Calculated properties

Q: What does PBEsol ΔSCF on HSE06 geometries give for a Si atom (bonded to 1 O at 1.61 Å, 1 S at 2.12 Å and 2 Si at 2.29 to 2.30 Å; bonded to the added S; 2.7 Å into the Si from the interface) at a regular Si-Si bond with added S (charge 0; 1.5 Å into the Si from the interface) in a stack of SiO₂-covered Si(001) (model #3) (remark: atoms' shifts narrowly missed their lab check; one small model of the interface; the frozen core made Si's shifts 12% too large in test molecules)?
A: The XPS binding-energy shift of Si 2p from the same atom's defect-free value is 0.52 eV, the ΔE_B^initial(Si 2p) vs. the same atom without the defect is 0.45 eV and the final-state relaxation contribution to the Si 2p BE shift vs. the same atom with no defect is 0.07 eV.